{"compound": "ScCo₃B₂", "space_group": "P6/mmm", "method": "r2SCAN meta-GGA", "shear modulus of elasticity [GPa]": 144, "Young's modulus E [GPa]": 358}
{"compound": "HgZnTe₂", "space_group": "I4̄2d", "method": "r2SCAN+rVV10", "shear modulus of elasticity [GPa]": 19, "Young's modulus E [GPa]": 50}
{"compound": "Mg₃CoO₄", "space_group": "Pm3̄m", "method": "r2SCAN+U", "shear modulus of elasticity [GPa]": 120, "Young's modulus E [GPa]": 293}
{"compound": "orthorhombic CaMnO₃", "method": "r2SCAN+U", "shear modulus of elasticity [GPa]": 114.4, "Young's modulus E [GPa]": 287}
{"compound": "Cs₂TlMoF₆", "space_group": "Fm3̄m", "method": "r2SCAN meta-GGA", "shear modulus of elasticity [GPa]": 13, "Young's modulus E [GPa]": 36}
{"compound": "Li2Si2O5", "space_group": "C2/c", "method": "r2SCAN meta-GGA", "shear modulus of elasticity [GPa]": 43, "Young's modulus E [GPa]": 103, "experiment": "Li2Si2O5 (amorphous): shear modulus 30 GPa, Young's modulus 81.1 GPa"}
{"compound": "LuSc₂Pt₄In", "space_group": "R3̄m", "method": "r2SCAN meta-GGA", "shear modulus of elasticity [GPa]": 28, "Young's modulus E [GPa]": 79}
{"compound": "Ac₂NCl₃", "space_group": "Ibam", "method": "r2SCAN+rVV10", "shear modulus of elasticity [GPa]": 17, "Young's modulus E [GPa]": 44}
{"compound": "LiRhSn4", "space_group": "I4/mcm", "method": "r2SCAN meta-GGA", "shear modulus of elasticity [GPa]": 48, "Young's modulus E [GPa]": 119}
{"compound": "CsTlHgF₆", "space_group": "P312", "method": "r2SCAN+rVV10", "shear modulus of elasticity [GPa]": 5, "Young's modulus E [GPa]": 15}
{"compound": "FeSb₂O₆", "space_group": "P1", "method": "r2SCAN+U", "shear modulus of elasticity [GPa]": 95.1, "Young's modulus E [GPa]": 235}
{"compound": "BaPtIn₂", "space_group": "Cmcm", "method": "r2SCAN meta-GGA", "shear modulus of elasticity [GPa]": 25, "Young's modulus E [GPa]": 64}